Au_Ni in a-Ni50Ta50, sample mean, one value per site; DFT (r2SCAN) (remark: not checked against measurements; a learned potential made the glass; only 2 sites gave a value; sites were chosen for an easy hop of the host's atom); energy gained on bringing a Ni vacancy from far away to a neighbouring site: 0.34 eV; ΔE‡ for the hop into a neighboring Ni vacancy: 1.64 eV